First-principles data

GeNb3S6 in P6_3/mcm, #193 by r2SCAN meta-GGA -> average Ge vibrational frequency ωav 81 cm⁻¹, average Nb vibrational frequency ωav 209 cm⁻¹, average S vibrational frequency ωav 288 cm⁻¹
Ca2GeB2O7 in P-42_1m, #113 by r2SCAN meta-GGA -> average Ca vibrational frequency ωav 231 cm⁻¹, average Ge vibrational frequency ωav 306 cm⁻¹, average B vibrational frequency ωav 785 cm⁻¹, average O vibrational frequency ωav 516 cm⁻¹
CsDyS2 in P63/mmc by r2SCAN+rVV10 -> average Cs vibrational frequency ωav 69 cm⁻¹, average Dy vibrational frequency ωav 107 cm⁻¹, average S vibrational frequency ωav 220 cm⁻¹
L12 Mn3Sb in Pm-3m, #221 by r2SCAN meta-GGA -> average Mn vibrational frequency ωav 152 cm⁻¹, average Sb vibrational frequency ωav 128 cm⁻¹
Mn2CrSe3S in Cm, #8 by r2SCAN meta-GGA -> average Mn vibrational frequency ωav 152 cm⁻¹, average Cr vibrational frequency ωav 211 cm⁻¹, average Se vibrational frequency ωav 141 cm⁻¹, average S vibrational frequency ωav 236 cm⁻¹
YIrSi in Pnma by r2SCAN meta-GGA -> average Y vibrational frequency ωav 160 cm⁻¹, average Ir vibrational frequency ωav 109 cm⁻¹, average Si vibrational frequency ωav 303 cm⁻¹
LuCu2O4 in C2/c, #15 by r2SCAN meta-GGA -> average Lu vibrational frequency ωav 129 cm⁻¹, average Cu vibrational frequency ωav 255 cm⁻¹, average O vibrational frequency ωav 452 cm⁻¹
BaB2Se4 in Cc, #9 by r2SCAN+rVV10 -> average Ba vibrational frequency ωav 71 cm⁻¹, average B vibrational frequency ωav 587 cm⁻¹, average Se vibrational frequency ωav 154 cm⁻¹
MgZnSi2P4 in I-4, #82 by r2SCAN meta-GGA -> average Mg vibrational frequency ωav 265 cm⁻¹, average Zn vibrational frequency ωav 142 cm⁻¹, average Si vibrational frequency ωav 353 cm⁻¹, average P vibrational frequency ωav 305 cm⁻¹
CuAlSe2 in R3m, #160 by r2SCAN meta-GGA -> average Cu vibrational frequency ωav 119 cm⁻¹, average Al vibrational frequency ωav 281 cm⁻¹, average Se vibrational frequency ωav 155 cm⁻¹
MnInGaF6 in P312, #149 by r2SCAN+U -> average Mn vibrational frequency ωav 197 cm⁻¹, average In vibrational frequency ωav 52 cm⁻¹, average Ga vibrational frequency ωav 248 cm⁻¹, average F vibrational frequency ωav 279 cm⁻¹
La2PdS3 in C2/c by r2SCAN+rVV10 -> average La vibrational frequency ωav 109 cm⁻¹, average Pd vibrational frequency ωav 90 cm⁻¹, average S vibrational frequency ωav 232 cm⁻¹
M'-type LuTaO4 by r2SCAN meta-GGA -> average Lu vibrational frequency ωav 129 cm⁻¹, average Ta vibrational frequency ωav 187 cm⁻¹, average O vibrational frequency ωav 463 cm⁻¹
Ba3TaAs3O in Pnma, #62 by r2SCAN+rVV10 -> average Ba vibrational frequency ωav 88 cm⁻¹, average Ta vibrational frequency ωav 156 cm⁻¹, average As vibrational frequency ωav 141 cm⁻¹, average O vibrational frequency ωav 414 cm⁻¹
EuPdP in P6_3/mmc, #194 by r2SCAN meta-GGA -> average Eu vibrational frequency ωav 89 cm⁻¹, average Pd vibrational frequency ωav 122 cm⁻¹, average P vibrational frequency ωav 241 cm⁻¹
MgTiO3 in P-1, #2 by r2SCAN meta-GGA -> average Mg vibrational frequency ωav 335 cm⁻¹, average Ti vibrational frequency ωav 361 cm⁻¹, average O vibrational frequency ωav 451 cm⁻¹